r²SCAN gives MnPd6Pt [Fm-3m] an electronic density of states N(EF) with SO coupling of 0.96 per eV per atom.
r2SCAN+U predicts that Tl₂PbNi₂O₆ [C2/m] has a first-neighbor distance r(Ni–O) of 2.07 Å, a first-neighbor distance r(Pb–O) of 2.19 Å and a first-neighbor distance r(Tl–O) of 2.44 Å.
r²SCAN predicts that YMnCoB₂ [I-4m2] has a CIELAB lightness L* of 73, a CIE 1976 a* coordinate of 2, a b* coordinate in CIELAB colour space of 3 and a CIELAB chroma C* of 4.
r²SCAN gives Zr₂TaB₆ [P6/mmm] a plasma energy ħω_p of 6.96 eV, a root-mean-square Fermi velocity of 9.74 ×10⁵ m/s, a ρ·λ of 10.2 ×10⁻¹⁶ Ω m², a lowest plasma frequency ωp of 6.83 eV, a max. plasma freq. of 7.02 eV and a resistivity × MFP along the best axis of 10.2 ×10⁻¹⁶ Ω m².
r2SCAN+U predicts that effenbergerite (Han blue) has a 2p-projected electron count per O site in the occupied bands of 5.2 and an O 2p-band center vs. VBM (occupied states) of -3.37 eV.
r²SCAN predicts that CrMn₄Ru [C2] has a Ru quadrupolar coupling magnitude of 41.5 MHz and a frequency of the uppermost Ru NQR line of 11.9 MHz.
r²SCAN gives Cu2ZrTeSeS [C2/m] a first-neighbor distance r(Cu–S) of 2.31 Å, a first-neighbor distance r(Zr–S) of 2.41 Å, a first-neighbor distance r(Cu–Se) of 2.48 Å and a first-neighbor distance r(Cu–Te) of 2.56 Å.
r²SCAN predicts that Li6ReO6 [P-1] has a CB effective mass me* at 19° from the a* direction of 2.6 m0, an electron effective mass at 3° from [011] of 4.4 m0 and an electron effective mass at 16° from [1−11] of 9.1 m0.
r2SCAN+rVV10 predicts that HoYAg₂Te₄ [Cmm2] has a density-of-states mass of conduction electrons of 0.76 m0, an effective conduction band density of states (300 K) of 1.7e+19 cm^-3, a CB1–CB2 separation of 0.05 eV, a hole eff. mass of 0.44 m0, a valence-band density-of-states effective mass of 0.43 m0 and an effective DOS Nv (T = 300 K) of 7e+18 cm^-3.
r2SCAN+rVV10 gives La₆OsPt₂Cl₃ [C2/m] an ε″ (interband, 0.5 eV) of 33, an ε″ (interband, 0.75 eV) of 24, an ε″ (interband, 1 eV) of 17, an ε″ (interband, 1.25 eV) of 8.9, an ε″ (interband, 1.5 eV) of 9.4 and an ε″ (interband, 2 eV) of 5.1.
r²SCAN gives Fe₄Ni₁₅Sb [P4/mmm] an average Bader volume of Fe of 10.2 Å³, an average Bader volume of Ni of 11.2 Å³ and an average Bader volume of Sb of 15.9 Å³.
r²SCAN gives CsK2CdH5 [I4/mcm] an electron effective mass of 0.60 m0.
HSE predicts that Li₂PdRhF₈ [Cmmm] has a calculated smallest valence-to-conduction band separation at the same k-point of 1.97 eV.
r²SCAN predicts that W₇Mo₅ [Cmmm] has a real part of the dielectric function at 633 nm of 4.9 and an absorptive part ε2 of the complex permittivity for 633 nm light of 30.
r²SCAN predicts that NbReSi [Ima2] has a CIELAB lightness L* of 80, a CIE 1976 a* coordinate of -2, a b* coordinate in CIELAB colour space of 2 and a CIELAB chroma C* of 3.
r²SCAN predicts that Y₂RuZn₃ [R-3m] has a R at λ = 450 nm of 57 %, a R at λ = 550 nm of 55 %, a R at λ = 633 nm of 54 % and a R at λ = 650 nm of 54 %.
r2SCAN+rVV10 gives EuThTe₆ [Amm2] an electronic density of states N(EF) with SO coupling of 0.61 per eV per atom.
r²SCAN gives Ba2PdAmO6 [Fm-3m] a first-neighbor distance r(Pd–O) of 2.03 Å, a first-neighbor distance r(Am–O) of 2.15 Å and a first-neighbor distance r(Ba–O) of 2.96 Å.
r²SCAN predicts that Ce₂PuS₆ [Immm] has a mean Bader effective charge QB of Ce of 1.99 e, a mean Bader effective charge QB of Pu of 2.00 e and a mean Bader effective charge QB of S of -1.00 e.
HSE predicts that CsICl₃ [I4/mmm] has a calculated smallest valence-to-conduction band separation at the same k-point of 2.37 eV, a calculated band gap in the presence of spin-orbit coupling of 2.00 eV and a calculated spin-orbit-corrected direct band-gap energy of 2.00 eV.
r2SCAN+U predicts that CuMgPtO₄ [Imma] has an average Bader volume of Cu of 9.3 Å³, an average Bader volume of Mg of 5.4 Å³, an average Bader volume of Pt of 12.3 Å³ and an average Bader volume of O of 12.9 Å³.
r2SCAN+rVV10 shifted to the HSE06 gap gives CuAlBr₃Cl [P1] a principal refractive index at 589 nm (axis inclined 23° to c) of 1.84, an index of refraction at 42° to the b-axis for a wavelength of 589 nm of 1.86 and an index of refraction at 56° to the a-axis for a wavelength of 589 nm of 1.87.
r²SCAN predicts that Y₅Ru₄In [P4/mmm] has a mean Bader effective charge QB of Y of 1.50 e, a mean Bader effective charge QB of Ru of -1.62 e and a mean Bader effective charge QB of In of -1.02 e.
r2SCAN+rVV10 predicts that Na₃TcBr₈ [C222] has a technetium site moment of 2.12 μB.